non-crystalline HfAl2O5, reaction Al-O + H2O → Al-OH + H-O of one molecule with one Al-O bond, at one 1.73 Å bond picked for a low transition state and for a low product, with the attacked Al bonded to 4 O, and the leaving O to 3 Al at angles of 116° and 125° to the bond, with the molecule beside it, before it reacts by r2SCAN+rVV10 (remark: a learned potential made the glass) -> Al–O distance (attacked atom to leaving atom) 1.79 Å, Al(attacked)–O(molecule) distance 1.88 Å, distance d(O–H) between the molecule's O and the H being transferred 0.98 Å, distance between the leaving-group oxygen and the transferring hydrogen 1.99 Å
non-crystalline Zr2Al2O7, reaction Al-O + H2O → Al-OH + H-O of one molecule with one Al-O bond, at one 2.08 Å bond picked as typical, with the attacked Al bonded to 5 O, and the leaving O to 2 Al and 2 Zr at angles of 91°, 94° and 109° to the bond, in the product by r2SCAN+rVV10 (remark: a learned potential made the glass; other bonds change too) -> Al–O distance (attacked atom to leaving atom) 3.06 Å, Al(attacked)–O(molecule) distance 1.91 Å, distance d(O–H) between the molecule's O and the H being transferred 3.77 Å, distance between the leaving-group oxygen and the transferring hydrogen 0.98 Å
non-crystalline Al2O3, reaction Al-O + H2S → Al-SH + H-O of one molecule with one Al-O bond, reactant state with the molecule at one representative scissile bond (1.75 Å), target Al centre bound to 4 O, leaving-group O bound to 3 Al at 123° and 132° to the scissile bond by r2SCAN+rVV10 (remark: a learned potential made the glass; other bonds change too) -> Al–O distance (attacked atom to leaving atom) 1.75 Å, Al(attacked)–S(molecule) distance 3.00 Å, distance d(S–H) between the molecule's S and the H being transferred 1.35 Å, distance between the leaving-group oxygen and the transferring hydrogen 2.96 Å
non-crystalline Al3O3N, reaction Al-O + H2O → Al-OH + H-O of one molecule with one Al-O bond, at one 1.79 Å bond picked as typical, with the attacked Al bonded to 2 O and 2 N, and the leaving O to 3 Al at angles of 89° and 131° to the bond, at the transition state by r2SCAN+rVV10 (remark: a learned potential made the glass; the attacked bond doesn't fully break) -> Al–O distance (attacked atom to leaving atom) 2.34 Å, Al(attacked)–O(molecule) distance 1.85 Å, distance d(O–H) between the molecule's O and the H being transferred 1.03 Å, distance between the leaving-group oxygen and the transferring hydrogen 1.43 Å